Simulation summary

We ran transition-state theory on HSE06-D3(BJ)//r2SCAN+rVV10 with a ωB97M-V cluster correction on the reaction GeCl2(g) + Cl* → GeCl3* (insertion in a surface bond) at a surface Si atom on Si(111):Cl (periodic cell with a 1.15 nm² cross section) (remark: not checked against measurements) and found that its log10 k for the surface reaction of the adsorbed reactant (k in s⁻¹, 800 °C) is 3.1 and its log10 k for the surface reaction of the adsorbed reactant (k in s⁻¹, 1000 °C) is 4.4.

When the reaction O-H* + SiMe2(NMe2)2 → O-SiMe(NMe2)2* + CH4 (first ligand exchange) on SiO2(101) surface (α-cristobalite) bearing 4.9 OH/nm² as single silanols (1.63 nm² slab cell) is calculated with transition-state theory on HSE06-D3(BJ)//r2SCAN+rVV10 (remark: r2SCAN+rVV10 missed its lab check on barriers), the log10 k (s⁻¹) for barrier crossing from the adsorbed state, 100 °C is -15.5, the log10 k (s⁻¹) for barrier crossing from the adsorbed state, 200 °C is -9.5, the log10 k (s⁻¹) for barrier crossing from the adsorbed state, 300 °C is -5.5 and the log10 k (s⁻¹) for barrier crossing from the adsorbed state, 400 °C is -2.8.